* tetragonal TiAl<sub>3</sub>(112) on top of rhombohedral LaAlO<sub>3</sub>(10-14): r2SCAN+rVV10 minimum interfacial distance 1.83 angstrom, potential step due to the interface dipole 1.06 eV
* hexagonal SrIn<sub>2</sub>P<sub>2</sub>(0001)/cubic AgBr(100) junction, coincidence cell 3: r2SCAN+rVV10 with HSE06 band edges valence band lineup (film measured from the substrate) 1.76 eV, conduction band lineup (film measured from the substrate) 0.820 eV
* Ru<sub>2</sub>Si contact on GaP(001): r²SCAN specific interfacial energy 0.684 J/m²
* cubic GaP(100) contacted by cubic YSe(100): r2SCAN+rVV10 with HSE06 band edges (remark: this method failed a lab check: a barrier's change between two metals on one substrate) n-SBH 1.01 eV, p-SBH 1.20 eV